Computed values

We ran DFT (r2SCAN) on LaScTaNbO8 (space group I-4) and found that its average electron effective mass is 2.64 m0.
We ran r²SCAN+D3(BJ) on Se2S (space group C2) (remark: doubtful: it relaxed to a cell whose proportions differ from the given one's by over 8%) and found that its average electron effective mass is 0.33 m0.
When Cu<sub>6</sub>Br<sub>5</sub>Cl (space group P31m) is calculated with DFT-PBE, the average electron effective mass is 0.15 m0.
When a sheet of BiSbSeTe2 (space group R3m) (3 layers) is calculated with DFT (LDA), the average electron effective mass is 0.08 m0.